First-principles data

Q: What does DFT (r2SCAN) give for Sr2Au5Zn2 in P4/mmm?
A: The principal EFG component V_zz at the Zn site is -0.20 ×10²¹ V/m², the (V_xx − V_yy)/V_zz at the Zn site is 0.00, the Zn NQCC (absolute value) is 0.598 MHz and the highest Zn NQR frequency is 0.179 MHz.

Q: What does r2SCAN+rVV10 give for Ag(NH3)Br in P21/m?
A: The N–H nearest-neighbor distance is 1.02 angstrom, the Ag–N nearest-neighbor distance is 2.19 angstrom and the Ag–Br nearest-neighbor distance is 2.55 angstrom.

Task: estimate the DFT (r2SCAN) result for Sc₄AlC₂Bi in P-6m2.
Answer: Bader volume averaged over Sc sites 11.1 Å^3, Bader volume averaged over Al sites 32.0 Å^3, Bader volume averaged over C sites 18.3 Å^3 and Bader volume averaged over Bi sites 33.2 Å^3

Task: estimate the DFT (r2SCAN) result for Mg₃Au₂ in P-3m1.
Answer: Mg–Au nearest-neighbor distance 2.74 angstrom

Q: What does r2SCAN+rVV10 shifted to the HSE06 gap give for C₅H₇ClN₂O₃S in P2₁/c?
A: The photon energy hν at the 1 per micron onset of direct absorption is 5.17 eV, the theoretical absorption threshold measured from the band-gap energy is 0.08 eV, the photon energy hν at the 10 per micron onset of direct absorption is 5.47 eV, the α at 589 nm (direct transitions only) is 0.00 per μm and the theoretical maximum power conversion efficiency of a 0.5 μm thick solar cell from direct absorption is 0.0 %.

Q: What does DFT (r2SCAN) give for L-Mg₂NF?
A: The bulk modulus is 113 GPa.

Task: estimate the DFT (r2SCAN) result for V5RhIr4 in P4/mmm.
Answer: unscreened Drude plasma frequency ħω_p 6.13 eV, minimum principal-axis bare plasma energy ħω_p,min 5.32 eV, energy of the lowest-lying plasmon 12.37 eV, opaque-surface solar absorptance α_sol 37 %, visible transmittance T_vis at a film thickness of 10 nm 11 % and width of the photon-energy range with hyperbolic dispersion 0.00 eV

Task: estimate the DFT (r2SCAN) result for CrRuRh2 in I4/mmm.
Answer: imaginary part of the interband dielectric function at 0.5 eV 78, imaginary part of the interband dielectric function at 0.75 eV 79, imaginary part of the interband dielectric function at 1 eV 78, imaginary part of the interband dielectric function at 1.25 eV 77, imaginary part of the interband dielectric function at 1.5 eV 72 and imaginary part of the interband dielectric function at 2 eV 42

Q: What does DFT (r2SCAN) give for MoMnCo in Imma?
A: The formation energy per atom is 0.07 eV per atom.

Task: estimate the DFT (r2SCAN) result for Ti₂Ta₂Rh in I4/mmm.
Answer: formation energy per atom -0.35 eV per atom

Q: What does DFT (r2SCAN) give for Ba₃Ga₂Si₂ in Immm?
A: The formation energy per atom is -0.56 eV per atom.

Q: What does DFT (r2SCAN) give for Pd₆Cu₅Te in Immm?
A: The C11 is 224 GPa, the C12 is 153 GPa, the C13 is 108 GPa, the C22 is 173 GPa, the C23 is 147 GPa and the C33 is 210 GPa.

Task: estimate the r2SCAN+rVV10 result for K3Ce3PuS8 in R-3m.
Answer: Fermi-level density of states g(E_F) in the presence of SOC 0.88 per eV per atom

Q: What does DFT (r2SCAN) give for AgAu6In2 in P42/mnm?
A: The atomic volume is 18.2 A^3/atom.

Q: What does r2SCAN+rVV10 give for Pb₂US₄Br in C2/m?
A: The m_e* is 10.00 m_0.

Task: estimate the DFT (r2SCAN) result for Hf₄FeCo₃ in I4/mmm.
Answer: L* 74, CIE 1976 a* coordinate -2, CIELAB yellow-blue coordinate b* -3 and C*_ab 4

Q: What does hybrid DFT (HSE06) give for Ra₂La₂NiW₂O₁₂ in R-3m?
A: The theoretical E_g (direct) is 4.10 eV and the theoretical E_g^SOC is 4.05 eV.

Q: What does r2SCAN+rVV10 give for CsLuZnS3 in Cmcm?
A: The formation energy per atom is -1.76 eV per atom.

Task: estimate the r2SCAN+rVV10 result for Ba₄AgSe₃ in Pmmm.
Answer: Drude plasma frequency 1.80 eV, Fermi velocity v_F (rms) 2.78 ×10⁵ m/s, interconnect figure of merit ρλ 46.0 ×10⁻¹⁶ Ω m², lowest plasma frequency ω_p 1.49 eV, largest principal value of ω_p 2.16 eV and product of bulk resistivity and mean free path (ρ_0λ) along the optimal axis 32.6 ×10⁻¹⁶ Ω m²

Q: What does DFT (r2SCAN) give for HfTiPdAg in P4mm (remark: metallic, and in good metals electrons carry most of the heat)?
A: The Pugh's ratio B/G is 2.09, the longitudinal sound velocity is 4.51 km s⁻¹, the transverse sound velocity is 2.44 km s⁻¹, the v_m is 2.72 km s⁻¹, the T_Debye is 312 K and the minimum lattice thermal conductivity κ_min is 0.78 W/(m K).

Task: estimate the r2SCAN+rVV10 result for CsBaTaS₄ in P2₁/m.
Answer: Ba NQCC (absolute value) 36.8 MHz, highest Ba NQR frequency 20.4 MHz, principal EFG component V_zz at the Ta site -9.64 ×10²¹ V/m², (V_xx − V_yy)/V_zz at the Ta site 0.01, Ta NQCC (absolute value) 739 MHz and highest Ta NQR frequency 158 MHz

Task: estimate the r2SCAN+U result for BaMn(SeO₄)₂ in R-3.
Answer: T_C 0.99 K, mean-field estimate of the ordering temperature 2.1 K, asymptotic Curie temperature 2.1 K and magnon bandwidth W 0.32 meV

Task: estimate the DFT (r2SCAN) result for RhIrIn₂ in P4/mmm.
Answer: Rh 4d electron count per atom (filled states) 8.5, barycentre of the filled part of the Rh 4d band referenced to the Fermi energy -2.51 eV, Ir 5d electron count per atom (filled states) 8.2, barycentre of the filled part of the Ir 5d band referenced to the Fermi energy -2.89 eV, In 5s electron count per atom (filled states) 0.9 and barycentre of the filled part of the In 5s band referenced to the Fermi energy -7.26 eV

Task: estimate the r2SCAN+rVV10 result for La₂YInN in P4/mmm (remark: metallic, and in good metals electrons carry most of the heat).
Answer: Pugh's ratio B/G 1.52, longitudinal sound velocity 4.73 km s⁻¹, transverse sound velocity 2.80 km s⁻¹, v_m 3.10 km s⁻¹, T_Debye 315 K and minimum lattice thermal conductivity κ_min 0.67 W/(m K)